Computed values

Crystal & Symmetry & Case & Functional & Result & experiment \\
\hline
TiTaRu4Al2 & R-3m & (11-20) surface, 10.7 Å film & GGA-PBEsol & theoretical VBM–CBM gap 0.00 eV & - \\
Ga2PSb & P3m1 & (11-20)-oriented surface, slab thickness = 4.1 Å & GGA-PBE & ionisation energy 5.32 eV & - \\
Hg & P6/mmm & Mg substituting for Hg (11-fold site), 1 in 27 & GGA-PBEsol & electronic density of states near the Fermi level (within about 0.4 eV) 0.273 states/eV per atom & - \\
rock salt PbSe & - & neutral V_Se defect, Se-rich environment, 32 atoms per supercell & GGA-PBE & energy of formation 2.19 eV & - \\
PtCoGeSi & P2_1 & - & GGA-PBEsol & E_f -0.36 eV atom⁻¹ & - \\
Sn3ZrC4 & P-43m & - & GGA-PBEsol & average high-frequency dielectric constant 11.08 & - \\
SrSi2 & R-3m & (11-20)-oriented surface, slab thickness = 7.8 Å & r2SCAN+D3(BJ) & theoretical VBM–CBM gap 0.00 eV & bulk SrSi2 (SrSi2 type, P4332): band gap = 0.04 eV (thermal gap from carrier density at 180-300 K, Hall carrier density) \\
CeO2 & I4/mmm & N_O defect, biaxial ε_∥ = +1.6% on (001), doping level 1/16 & GGA-PBE & theoretical widest band gap in the vicinity of the Fermi level 0.938 eV; theoretical gap between the highest occupied and lowest unoccupied levels 0.359 eV & undoped CeO2 (cubic, Fm-3m): band gap = 3.2 eV \\